Simulation summary

orthorhombic In₄AlP₄Bi (Imm2)
functional: GGA-PBEsol
heat of formation: -0.17 eV/atom

cubic LiPd₂H (Fd3̄m)
functional: optB88-vdW
heat of formation: -0.14 eV/atom

MgZnSn2O6 (Imm2)
functional: LDA
remark: doubtful: it includes the strain energy of another functional's geometry
heat of formation: -1.85 eV/atom

monoclinic ordered Li₃AuI₀.₅Br₁.₅ (C2)
functional: r²SCAN
heat of formation: -1.19 eV/atom

tetragonal LiAuCl₂ (I4̄2d)
functional: GGA-PBEsol
heat of formation: -0.84 eV/atom

monoclinic ordered Al₀.₅In₀.₅SiS₃ (Cm)
functional: PET-MAD-S 1.6+D3(BJ) (machine-learned potential)
heat of formation: -0.84 eV/atom

cubic NaAu₃TiTe₄ (P4̄3m)
functional: HSE
remark: doubtful: it includes the strain energy of another functional's geometry
heat of formation: -0.52 eV/atom

rhombohedral Be₂Zn₃S₂Se₃ (R3m)
functional: r2SCAN+rVV10+SOC
remark: doubtful: it includes the strain energy of another functional's geometry
heat of formation: -0.92 eV/atom

HfMo3N4 (Pm-3m)
functional: r²SCAN
remark: doubtful: two programs disagree under PBEsol
heat of formation: -0.57 eV/atom

TaV3In2C2 (P3m1)
functional: r²SCAN
heat of formation: -0.46 eV/atom

rhombohedral ordered GaTe₀.₅Se₀.₅ (R3m)
functional: LDA
heat of formation: -0.40 eV/atom

tetragonal Cu₂In (P4/nmm)
functional: r2SCAN+SOC
heat of formation: 0.04 eV/atom
measured: Cu2In (η, P63/mmc): formation enthalpy = -24 kJ/mol, or -0.0829 eV/atom